Computed values

r2SCAN gives Ag$_2$Ni$_2$La$_3$Si$_4$ (space group Immm, No. 71) a mean imaginary part of the interband dielectric function from 800 to 2500 nm of 27.
r2SCAN predicts that Ta3SiC (space group Cmcm) has a mean imaginary part of the interband dielectric function from 800 to 2500 nm of 39.